Calculated properties

compound & space group & case & method & result \\
\hline
Li4Ba2SrCaP4 & C2/m, monoclinic & -1.5% [100] uniaxial strain & HSE & theoretical smallest direct gap 1.690 eV; energy relative to the unstrained cell 0.969 meV/atom; uniaxial stress, positive in tension -0.873 GPa \\
CaMgTi2O6 & Pmn2_1, orthorhombic & - & HSE & theoretical band gap 4.08 eV \\
CClN & I4mm, tetragonal & at 3 gigapascals & vdW-DF3-opt1 & mean electron mass 1.09 m_e \\
Ta4CoNi3Si4 & Pmm2 & - & PET-OMat-S (machine-learned potential) & lowest optical phonon at the zone centre (negative if imaginary) 55.26 cm⁻¹ \\
Ag4Pt & R-3m, rhombohedral & - & GGA-PBEsol & energy of formation -0.02 eV/atom \\
SrCaHf2O6 & P4/mmm & - & r²SCAN & energy of formation -3.65 eV/atom \\
C4H6N6Se3 & C2/c, monoclinic & - & rVV10 & hole mass (harmonic mean over directions) 1.474 m_e; shear modulus (Hill average) 10.03 GPa; Young's modulus (Hill average) 25.27 GPa; Poisson's ratio (Hill average) 0.259 \\
ZrNbZn6 & Cmmm, orthorhombic & atomic ordering with Cmmm symmetry & MACE-MPA-0 (machine-learned potential) & bulk modulus 143 GPa \\
Ba2AlO3Br & P4/nmm & - & GGA-PBEsol & lowest optical phonon at the zone centre (negative if imaginary) 31.03 cm⁻¹; mean electronic relative permittivity 4.062; long-wavelength refractive index (mean over directions) 2.015; birefringence (extraordinary less ordinary index) -0.015 \\
Cs2RuCl5Br & I4mm, tetragonal & +1.5% [100] uniaxial strain & GGA-PBEsol & net moment 0.22 μB/atom \\
La4SbAs2Te & P2/m & - & PET-MAD-S 1.6 (machine-learned potential) & bulk modulus 54 GPa \\
MgAgAlSe3 & Cm, monoclinic & -3% uniaxial deformation along [010], cell otherwise fixed & HSE & theoretical band gap 1.89 eV \\
octahydridosilsesquioxane (Si2O3H2) & - & - & DD-RSH-CAM & theoretical smallest direct gap 11.29 eV; median energy of the optical transitions 17.02 eV \\
MgCd2F6 & P-31m & - & CHGNet 0.3.0 (machine-learned potential) & shear modulus (Hill average) 21.45 GPa; Young's modulus (Hill average) 59.06 GPa; elastic constant C11 117.3 GPa; elastic constant C12 77.20 GPa; elastic constant C13 66.53 GPa; elastic constant C33 84.19 GPa \\
Ca2N2S & C2/c, monoclinic & at 2 gigapascals & GGA-PBEsol & density of states within about 0.2 eV of the Fermi level 0.515 states/eV per atom \\
Ta8Co & I4/mmm, tetragonal & - & SevenNet-l3i5 (machine-learned potential) & lowest optical phonon at the zone centre (negative if imaginary) 62.31 cm⁻¹ \\